Task: estimate the r²SCAN result for rhombohedral Sr2Al3Ge (R-3m, rhombohedral).
Answer: product of resistivity and electron mean free path along the c direction 20.34 10⁻¹⁶ Ω m²

Q: What does r²SCAN give for tetragonal CaAuCuSi2 (I-4m2, tetragonal) (cell parameters taken from CaNiCuSi2)?
A: The product of resistivity and electron mean free path along the c direction is 11.51 10⁻¹⁶ Ω m².